## bare β-Si3N4(0001), reaction Ti(NMe2)3* → Ti(NMe2)2* + NMe2* (further dissociation; following Ti(NMe2)4 → Ti(NMe2)3* + NMe2*; the grafted Ti is bonded to three N of the surface), A_cell = 1.50 nm²
r²SCAN+rVV10 results
remark: the saddle may be that of another motion; so low a frequency is only rough
lower bound on the imaginary frequency of the transition state: 129 cm-1